DFT (r2SCAN) run on Co1 Cu1 Pt4 (P4/mmm) finished: formation energy = -0.13 eV per atom
DFT (r2SCAN) run on Ir2 Sc1 Ti1 (P4/mmm) finished: absorption of a small sphere in water (400 to 700 nm) = 10 μm²/μm³, absorption of a small sphere in water (700 to 1350 nm) = 4.5 μm²/μm³
DFT (r2SCAN) run on Au1 Pd2 Zn2 (P4/mbm) finished: elastic constant (C11) = 149 GPa, elastic constant (C12) = 143 GPa, elastic constant (C13) = 124 GPa, elastic constant (C33) = 207 GPa, elastic constant (C44) = 55.4 GPa, elastic constant (C66) = 19.2 GPa
DFT (r2SCAN) run on Ca3LaMg8 (R3m) finished: width of hyperbolic range = 0.00 eV, mean interband ε2 from 800 to 2500 nm = 50
r2SCAN+rVV10 run on CmPoCl (Pnma) finished: field gradient Vzz (Po) = -14.2 ×10²¹ V/m², field gradient's asymmetry (Po) = 0.23, field gradient Vzz (Cl) = 3.29 ×10²¹ V/m², field gradient's asymmetry (Cl) = 0.47, quadrupole coupling size (Cl) = 6.50 MHz, highest NQR line (Cl) = 3.37 MHz
DFT (r2SCAN) run on Al1 Cu1 Pd2 (Fm-3m) finished: nearest neighbours (Pd–Al) = 2.60 Å, nearest neighbours (Pd–Cu) = 2.60 Å
DFT (r2SCAN) run on Ag2 Au1 F8 (C2/m) finished: absorption of a small sphere in water (400 to 700 nm) = 49 μm²/μm³, absorption of a small sphere in water (700 to 1350 nm) = 9.9 μm²/μm³
r2SCAN+rVV10 run on RbAsBr4 (Cmcm) finished: formation energy = -0.97 eV per atom
DFT (r2SCAN) run on Pt2 Sc2 Zn15 (R-3m) finished: permittivity at 633 nm (ε1) = -6.5, permittivity at 633 nm (ε2) = 15
DFT (r2SCAN) run on Mg2Cu2In (C2/m) finished: absorption of a small sphere in water (400 to 700 nm) = 13 μm²/μm³, absorption of a small sphere in water (700 to 1350 nm) = 3.7 μm²/μm³
DFT (r2SCAN) run on CuAg7Zn4 (P-1) finished: nearest neighbours (Cu–Zn) = 2.58 Å, nearest neighbours (Zn–Zn) = 2.60 Å, nearest neighbours (Ag–Zn) = 2.67 Å, nearest neighbours (Cu–Ag) = 2.68 Å
DFT (r2SCAN) run on Na2 P2 Rh1 (P4/mbm) finished: states at the Fermi level per eV per atom of its element (Rh 4d) = 0.37, states at the Fermi level per eV per atom of its element (P 3p) = 0.29
r2SCAN+rVV10 run on Ni1 Pd3 Se8 (C2/m) finished: shear modulus = 27.5 GPa, Young's modulus = 72.0 GPa, Poisson ratio = 0.31, density = 7.19 g/cm³, hydrostatic bulk modulus = 53.7 GPa, universal anisotropy index = 2.7
r2SCAN+U run on Fe17O18 (P-1) finished: net magnetic moment = 0.00 μB per atom
DFT (r2SCAN) run on B2 Ba1 Hf1 O6 (R-3) finished: bulk over shear modulus = 2.32, longitudinal sound speed = 5.33 km/s, transverse sound speed = 2.79 km/s, mean sound speed = 3.12 km/s, Debye temperature = 394 K, minimum lattice thermal conductivity = 1.1 W/(m K)
DFT (r2SCAN) run on Ga1 In8 Sn6 (R-3) finished: reflectance (450 nm) = 82 %, reflectance (550 nm) = 82 %, reflectance (633 nm) = 83 %, reflectance (650 nm) = 83 %
r2SCAN+rVV10 run on Cl3 I1 Ti1 (P21/m) finished: mean electron effective mass = 5.50 electron masses
r2SCAN+rVV10 run on Fe1 Mn1 Te4 (P2/m) finished: log moment slope with log volume = 0.61, hydrostatic bulk modulus = 37.7 GPa
DFT (r2SCAN) run on Ga1 Mg2 Rh5 Si2 (P4/mbm) finished: absorption of a small sphere in water (400 to 700 nm) = 19 μm²/μm³, absorption of a small sphere in water (700 to 1350 nm) = 5.5 μm²/μm³
DFT (r2SCAN) run on Co1 Cu1 Rb1 Se3 (P21/m) finished: colour CIELAB (L*) = 68, colour CIELAB (a*) = -3, colour CIELAB (b*) = 3, colour CIELAB (C*) = 4
DFT (r2SCAN) run on Y4RuRh (I41/amd) finished: colour CIELAB (L*) = 72, colour CIELAB (a*) = 4, colour CIELAB (b*) = -4, colour CIELAB (C*) = 6
DFT (r2SCAN) run on YPt2Zn5 (Immm) finished: interband ε2 (3 eV) = 8.8, interband ε2 (5 eV) = 5.8
r2SCAN+rVV10 run on Cd1 Cl2 Hg1 P1 (C2/m) finished: calculated band gap = 2.38 eV
DFT (r2SCAN) run on Ba3 H1 N3 Si1 (Cmce) finished: volume = 18.8 Å³ per atom